PBE0-D3(BJ)//ωB97X-D3(BJ) predicts that gaseous Ga(OH)(Me-amd)2 (name: bis(N,N'-dimethylacetamidinato)(hydroxo)gallium) (remark: not checked against measurements; the ion is at best metastable) has an anion vertical detachment energy (the anion is rearranged) of 2.45 eV.
B2GP-PLYP-D3(BJ)//ωB97X-D3(BJ) gives gaseous Mo(vtms)(CO)4 (name: tetracarbonyl(vinyltrimethylsilane)molybdenum) (remark: not checked against measurements) an anion vertical detachment energy of 2.12 eV.